SiO2(101) surface (α-cristobalite) bearing 4.9 OH/nm² as single silanols, reaction O-SiMe3* + Ta(NMe2)5 → O-Ta(NMe2)4* + SiMe3(NMe2) (inhibitor's displacement; following O-H* + SiMe3(NMe2) → O-SiMe3* + HNMe2; the grafted Si is bonded to one O of the surface), surface cell area 1.63 nm²
functional: r2SCAN+rVV10
remark: not checked against measurements
E_ads before reaction (negative = bound): -1.02 eV
reaction energy from separated reactants to separated products: -0.37 eV
reaction energy at the most stable site found, from separated reactants to separated products: -0.44 eV
E_rxn with the gaseous product still adsorbed, relative to the separated reactants: -0.78 eV
energy of desorption of the gaseous product: 0.41 eV

hydroxylated monoclinic HfO2(001) surface with a bridging OH density of 7.6 nm⁻², reaction O-H* + MgCp2 → O-Mg(C5H5)* + CpH (first ligand exchange), surface cell area 1.06 nm²
functional: HSE06-D3(BJ)//r2SCAN+rVV10
remark: r2SCAN+rVV10 missed its lab check on barriers; a higher saddle may lie on the way; the path ends above the lowest product, and the step's own rise may be far lower
overall reaction barrier, maximum energy rise from any state to a subsequent state, including product desorption: 0.61 eV